When the etch step (*Ge)2(*GeH)GeF + HF(g) → (*Ge)(*GeH)GeF2 + *GeH (HF breaking the Ge-Ge back bond) on (2×1)-reconstructed Ge(100) surface with each dimer atom capped by a single H (1.28 nm² cell) is calculated with r²SCAN+rVV10, the new Ge-F bond length in the product is 1.75 Å and the new Ge-H bond length in the product is 1.54 Å.